| Crystal | Symmetry | Case | Theory | Remark | Result |
|---|---|---|---|---|---|
| TiSr4GeO8 | Cmmm, orthorhombic | cell parameters taken from Sr4SiGeO8 | HSE06+BSE | - | binding energy of the lowest Q = 0 exciton 0.832 eV; E_X (lowest bright state) 4.027 eV; refractive index at 589 nm including excitonic effects 2.127 |
| Mn5CrTi6 | Cmmm, orthorhombic | - | DFT-r2SCAN | doubtful | electronic density of states near the Fermi level (within about 0.4 eV) 0.924 states/eV per atom; degree of spin polarisation around E_F -66.87 %; G_VRH 57.48 GPa; VRH-averaged elastic modulus E 139.0 GPa; largest local spin magnetic moment μ_spin 2.712 μ_B; ν (Hill average) 0.209 |